Calculated properties

- diffusion of the interstitial F along the Σ5 (310)[001] symmetric tilt grain boundary in θ-CuAl2: RPBE (remark: not checked against measurements) segregation energy relative to the same defect in bulk CuAl2 (negative = favourable) -0.06 eV